* elementary step CH3CH2OH* → CH3CH2O* + H* on PF3-covered Ru(0001) with 2.9 preadsorbed PF3 per nm², in-plane cell area 1.02 nm²: harmonic transition-state theory on rev-vdW-DF2 (remark: this method missed its lab check on clean surfaces' barriers; any barrier to entering the layer is left out) decadic logarithm of the reactive sticking coefficient at 300 °C in the absence of blocking by the layer -0.6
* (CH3)3CN dissociation step Mo((CH3)3CN)2(N(CH3)2)2* → Mo((CH3)3CN)(N(CH3)2)2* + (CH3)3CN* on Mo(110), CH3 precoverage 5.7 nm⁻², in-plane cell area 1.75 nm²: rev-vdW-DF2 (remark: this method missed its lab check on clean surfaces' barriers; getting through the layer probably has a higher barrier; it binds differently on the clean surface) difference in gas-referenced transition-state energy between the covered and clean surfaces (covered − clean) 4.18 eV
* gaseous SiH2(iBu), name: dihydrido(isobutyl)silicon: binary-encounter-Bethe (BEB) theory on G0W0 levels//ωB97X-D3(BJ) (remark: this method missed its lab check) maximum total electron ionization cross section σ_max 16.3 Å²
* the reaction SiBrCl3* → SiBrCl2* + Cl* on Si/Ti-terminated C54-TiSi2(131) (axes a < b < c): RPBE//rev-vdW-DF2 (remark: the reactant is unbound in this method, so this means little) barrier height from the adsorbed reactant to the transition state 0.03 eV
* fluorinated α-Al2O3(0001), θ(F) = 15.3 nm⁻², ligand transfer F* + BI3 → I* + BFI2, which hands I to a top Al atom (originally bonded to 3 O and 3 F), surface area of 1.37 nm² per cell: HSE06-D3(BJ)//r2SCAN+rVV10 (remark: not checked against measurements) adsorption energy of the reactant in the initial state, negative when bound -0.64 eV, overall reaction energy for the lowest-energy surface structure found, separated reactants to separated products 0.88 eV
* Ag diffusion along the coincidence interface between Cu (111) and the Al-terminated (0001) face of α-Al2O3, near-coincidence 13:4 cell, rotated through 13.9°, Al2O3 layer under -4.2% and -4.2% in-plane strain: r2SCAN meta-GGA (remark: this method missed its lab check; an idealized interface; metastable, as the host can rebuild around the defect; the cell's two interfaces act on each other across the thin layer) solute segregation energy from the preferred site in bulk copper (negative for binding) -0.66 eV
* AsH3 adsorbed on hydroxylated bixbyite In2O3(111) with 3.4 × 10¹⁴ bridging OH per cm², coverage 0.56 per nm², reacted: split into AsH2 (on O) and H (on O), 1 As-H bond opened: RPBE-D3//r2SCAN+rVV10 (remark: not checked against measurements; electrons probably enter the slab's conduction band, so it's sensitive to the cell and method; other products may be lower) adsorption energy with surface reaction, referenced to the gas-phase molecule (exothermic negative) -0.63 eV
* Ge at an Ru site in a-Ru70Ta30, site-averaged: RPBE on r2SCAN geometries (remark: not checked against measurements; a learned potential made the glass) E_sub (vs. bulk Ge and bulk Ru) -0.36 eV
* the aqueous cleavage of the Ta-O bond of TaO(OH)2-OTaO(OH)2 (a cluster model of Ta2O5) by H3PO4, 1 further explicit water, etchant at 1 mol/L, a path on which the metal first binds the new group: PBE0-D3(BJ)/SMD//B3LYP-D4 (remark: this method missed its lab check; the change with temperature is unreliable; the metal has fewer neighbors than in many solids, so may react far more easily than its film; the metal may hold too few waters; ωB97M-V's barriers on metals are below measured ones; forms with a further bridge, which can be much lower, were left out) log10 of the Eyring rate constant per bond (s⁻¹) at 80 °C and 1 M etchant 4.3, log10 of the Eyring rate constant per bond (s⁻¹) at 160 °C and 1 M etchant 5.8
* wurtzite GaN in P63mc, Li on Ga's site next to Zn on Ga's site, in its lowest form at each charge: HSE06 hybrid DFT (remark: the pair may not be bound; not checked against measurements) (3-/2-) CTL above the VBM 2.04 eV, d(ET − EV)/dp, -2/-3 level 3 meV/GPa, pressure coefficient of EC − ε(-2/-3) 35 meV/GPa
* formation of SiF4 and Ti(OH)4 from HF and Ti(OH)3(OSiF3) in aqueous solution, 1 M undissociated species in pure water, implicit solvent only: LC-ωPBE-D3(BJ)/SMD//B3LYP-D4 (remark: checked against only a few measurements; the continuum hydrates HF too weakly) free energy of reaction ΔGr (T = 25 °C) 9.8 kJ/mol
* bilayer of a-HfO2 on top of a-In3GaZn2O8, O atom (bonded to 1 Zn at 2.01 Å and 3 In at 2.15 to 2.27 Å; 1.5 Å from the defect's centre; 3.4 Å into the amorphous In3GaZn2O8 from the interface) at an O vacancy (charge 0; 4.0 Å into the amorphous In3GaZn2O8 from the interface) in a stack: r2SCAN ΔSCF on HSE06 geometries (remark: atoms' shifts narrowly missed their lab check; one small model of the interface; includes a wider rearrangement of the stack; atoms move off their sites; the defect has rebonded away from its first site) O 1s BE shift (reference: mean peak position inside the amorphous In3GaZn2O8, defect absent) -0.14 eV